Formula  Space group  Case  Functional  Remark  Result
La$_{2}$Pd$_{3}$Ga$_{2}$ (112)  Cmcm  -  RPBE  -  RPBE adsorption energy of H -0.248 eV; ΔE$_{ads}$(CO) at the RPBE level -0.84 eV; E$_{ads}$(H) − E$_{ads}$(CO) (RPBE) 0.59 eV
Nb5Sb4  I4/m  (110) surface  RPBE  -  RPBE adsorption energy of H 0.31 eV
Pt$_{2}$Al$_{3}$ (01$\bar{1}$1)  P$\bar{3}$m1  -  RPBE  -  RPBE adsorption energy of H 0.131 eV; ΔE$_{ads}$(CO) at the RPBE level -0.65 eV; E$_{ads}$(H) − E$_{ads}$(CO) (RPBE) 0.78 eV
Ti3Si2  P4/mbm  (201) surface, slab: large  RPBE  -  RPBE adsorption energy of H -1.03 eV
Mn5Ga2Al  I4/mmm  (114) surface  RPBE  -  RPBE adsorption energy of H -0.61 eV; RPBE adsorption energy of N -0.89 eV; ΔE_H* − ΔE_N* (RPBE) 0.28 eV
Sr3Pd4In4  I-43m  -  RPBE  −0.44 eV on another face  RPBE adsorption energy of H -0.19 eV
VSiAs (001)  P4/nmm  -  RPBE  -  RPBE adsorption energy of H 0.13 eV
FeCo$_{2}$Al$_{4}$ (101)  I4/mmm  -  RPBE  -  RPBE adsorption energy of H -0.57 eV